crystal & system & theory & remark & A_iso(C-13) at the site of maximum spin density, q = 0 [MHz] \\
\hline
interstitial C near SiO2 on the (0001) and (000-1) faces of 4H-SiC & 6.8 Å into the 4H-SiC from interface 1, the Si face, (0001), of 4H-SiC against SiO2, bonded to 1 C + 2 Si at charge +2, bonded to 1 C + 3 Si at charge -2 & HSE06 & one site in one model; this method missed its lab check & 20.4 \\